Simulation summary

With r2SCAN, we obtain for rutile GeO2 (P42/mnm) with Ti on 2.08% of the Ge sites (7.5×10²⁰ cm⁻³) (periodic array of neutral dopants, at the undoped r2SCAN lattice, site symmetry mmm) (remark: not checked against measurements) an average Ti nearest-neighbor distance of 1.937 Å, a shortest Ti nearest-neighbor distance of 1.929 Å, a maximum nearest-neighbour distance of Ti of 1.953 Å, a Ti offset from the regular lattice position of 0.00 Å and an average nearest-neighbor distance of the replaced atom in the undoped crystal of 1.888 Å.